Computed values

CuTiSbS4 [P21/m] / r2SCAN+rVV10 / crystallographic density Dx: 4.08 g/cm3 / energy above the convex hull of competing phases: 85 meV/atom / cohesive energy: 4.21 eV per atom
ZnMn3O4 [I-42m] / r2SCAN+U / shear modulus: 29 GPa / modulus of elasticity in tension: 80 GPa
BaBe12Zn [Fm-3c] / r2SCAN / crystallographic density Dx: 3.28 g/cm3 / cohesive energy: 3.41 eV per atom / total DOS at the Fermi energy: 0.124 per eV per atom
B4C [Cm], ion: Li, by: interstitial, directions: 1 / a learned potential (on structures that it relaxed and DFT didn't) / MLIP migration barrier of interstitial Li along the lowest-energy path: 1.30 eV
CaGeP2 [I-42d] / r2SCAN / computed E_gap: 1.1 eV
LiCo2Ge [Fm-3m], double counting: fixed, bands: r2scan, kelvin: 600 / r2SCAN+DMFT at 600 K with a fixed double counting, paramagnetic / paramagnetic DMFT band gap: 0.0 eV / DFT+DMFT mass enhancement factor: 1.40 / DMFT Sommerfeld coefficient per mole of formula units: 4.9 mJ/(mol K²) / largest long-lived local moment along one axis in paramagnetic DMFT: 0.10 μ_B / maximum instantaneous local moment along a single axis (DMFT): 1.35 μ_B
Ni2Ga2O5 [Pmma] / r2SCAN+U / largest site-resolved magnetic moment: 1.68 μ_B / spontaneous magnetization: 0.00 T / min(E_non-FM) − EFM: -80 meV per magnetic atom
Sr3ScInSb4 [P-4m2] / r2SCAN (remark: the magnetic order is undecided) / magnetization M: 0.0 μB/atom